| compound | symmetry | system | theory | remark | result |
|---|---|---|---|---|---|
| WMoSe3Te | P-6m2 | neutral antisite Te on the W sublattice (Te(W)), 48-atom supercell | rVV10 | doubtful: the moment doesn't fit the electron count, so bands are partly filled on this k-mesh | total spin magnetic moment of the cell 0.545 μB; maximum local spin moment 0.214 μB |
| CsCOF3 | P21/c | N atom occupying an O lattice site (N(O)), 1 in every 4 substituted | HSE06 | - | average nearest-neighbor distance at the doped site 1.315 angstrom |
| YLuO3 (yttrium lutetium oxide) | R3c | - | r²SCAN | - | atomic volume 14.0 A^3/atom |
| FePt4Pd intermetallic | P4/mmm | (1 0 1) facet, 10.6 Å slab | r²SCAN | - | E_vac − EF 5.06 eV |
| WIr | - | (110) film, about 8 Å thick ({100} on the underlying cubic axes), with Co for the outermost Ir | r²SCAN | - | calculated electronic band gap 0.00 eV |
| Li2SrSiO4 | I-42m | neutral native O interstitial (O(i)), relative to the pure elements, supercell of 32 atoms | r²SCAN | - | defect formation energy 1.60 eV |
| SnGe2Si5 | Pmm2 | - | LDA | - | calculated largest energy gap near the Fermi level 0.231 eV; calculated energy gap between occupied and unoccupied states 0.231 eV |
| Ta2WSi2 (tantalum tungsten silicide) | P4/mbm | (1 0 0) facet, 13.1 Å slab | optB88-vdW | - | calculated electronic band gap 0.00 eV |
| Sr2Cu3O5 (strontium copper oxide) | Cmmm | Rb atom occupying a Sr lattice site (Rb(Sr)), 1 in every 8 substituted | BEEF-vdW | doubtful: it includes the strain energy of another functional's geometry | substitution energy 4.02 eV |
| Ru4RhPt3 intermetallic | P4mm | (1 1 0) facet, 7.6 Å slab | r²SCAN | - | density of states N(E) averaged over approximately EF ± 0.2 eV 1.300 states/eV per atom |
| Au2Cu intermetallic | P-62m | (10-10) facet, 19.5 Å slab | PBEsol | - | E_vac − EF 5.01 eV |
| Si4CGe3 | Pmm2 | - | HSE06 | - | calculated electronic band gap 0.00 eV |
| (1 0 0) AcHO2 surface | P21/m | 8.7 Å slab | HSE06 | - | separation of the film's two opposite outermost atomic planes 8.439 angstrom; shortest nearest-neighbor distance 0.959 angstrom |
| A15 Nb3Rh | - | Au atom occupying a Rh lattice site (Au(Rh)), 25% Au substitution | PBEsol+DMFT | - | largest persistent d-electron local moment in the paramagnet 0.091 μB; largest instantaneous d-electron local moment 1.739 μB |
| LiZn2GaSe4 (lithium zinc gallium selenide) | I-42m | Ti atom occupying a Ga lattice site (Ti(Ga)), 1 in every 4 substituted | N12 | doubtful: it includes the strain energy of another functional's geometry | substitution energy 0.07 eV |
| Li4SeO5 | C2/c | V substituting for Se, 1 in 4 | rVV10+U+SOC | - | total spin magnetic moment of the cell 1 μB; magnitude of the largest atomic orbital magnetic moment 0.003 μB |
| CsAc2F7 | Cmmm | (100) surface, 7.8 Å film | HISS+SOC | - | calculated direct gap Eg,dir 8.025 eV |
| Sr2PdTeO6 | C2/m | - | PBEsol | - | ΔEf -1.86 eV per atom |
| La5Ga2 intermetallic | C2/c | (0 0 1) facet, 4.3 Å slab | HSE06 | - | density of states N(E) averaged over approximately EF ± 0.2 eV 0.834 states/eV per atom |
| IrPt2Al3 intermetallic | I4/mmm | neutral vacancy on the Al sublattice (V(Al)) (next to 4 Al, 4 Ir and 4 Pt), 24-atom supercell | r2SCAN+D3(BJ)+SOC | doubtful | density of states N(E) averaged over approximately EF ± 0.4 eV 0.220 states/eV per atom |
| In2Sb2Se3Te3 | C2/m | sheet, 2 layers | LDA | - | CBM depth below vacuum 4.97 eV |
| MoAlN2 (molybdenum aluminum nitride) | P3m1 | (11-20) facet, 7.5 Å slab | PBEsol | - | density of states N(E) averaged over approximately EF ± 0.2 eV 0.215 states/eV per atom |
| BaSrCu2O4 (barium strontium copper oxide) | P-1 | - | MACE-MPA-0 (machine-learned potential) | - | atomic volume 15.9 A^3/atom |
| CaGaAl2 | Pnma | - | TM | doubtful: it includes the strain energy of another functional's geometry | ΔEf -0.27 eV per atom |